HfSnSiGeO8 (Cmm2) | r²SCAN | electron effective mass 0.36 m_e
marcasite-type ruthenium diarsenide (Pnnm), iridium at the ruthenium position (Ir_Ru), site fraction 1/8 | PW91 (remark: doubtful: it includes the strain energy of another functional's geometry) | ΔE_sub 0.11 eV
TaNb3N4 (P-6m2), neutral nitrogen-site vacancy (V_N) (next to 4 Nb and 2 Ta), 24-site supercell | GGA-PBEsol | density of states within about 0.4 eV of the Fermi energy 0.261 states/eV per atom
Al2AsSb (R3m), neutral aluminum-site vacancy (V_Al) (next to 1 As and 3 Sb), +1.5% biaxial strain in the (0001) plane (cubic {111}), 52-atom supercell, referenced to the pure elements | LDA (remark: doubtful) | formation energy 2.58 eV